crystal; space group; case; theory; remark; result; observed
carobbiite (KF); -; (001) surface, 16.0 Å film; r2SCAN; doubtful: it includes the strain energy of another functional's geometry; specific surface energy 0.22 J m-2; -
Mo2SeTe3; P3m1; neutral Se vacancy, 24-atom cell; HSE06; doubtful; "total spin moment ms of the cell 0.500 Bohr magnetons; highest spin magnetic moment among all atomic sites 0.207 Bohr magnetons"; -
Rb2ClI; P4/mmm; (110) surface, 11.7 Å film; HSE06@PBE; -; calculated direct band gap 4.526 eV; -
HfSSe; P3m1; sheet, 2 layers; HSE06; -; calculated direct band gap 2.371 eV; -
AgFeAs; P4/nmm; (001) surface, 6.1 Å film; PBEsol; doubtful: it includes the strain energy of another functional's geometry; specific surface energy 0.84 J m-2; -
MoTaSe₄; #8; sheet, 2 layers; PBE+D3(BJ); -; "average nearest-neighbor distance 2.554 angstrom; height difference Δz between the highest and lowest atoms 9.625 angstrom; average spacing between neighboring layers 6.245 angstrom"; -
ordered HfSe₁.₅S₁.₅; #6; sheet, 2 layers; PBE+D3(BJ); -; energy of cleavage 0.43 J m-2; -
A-type Y₂O₃; #164; (112̄0) surface, 3.7 Å film; HSE06@PBE; -; calculated direct band gap 4.533 eV; bulk Y2O3 (Ia-3): band gap 5.8 eV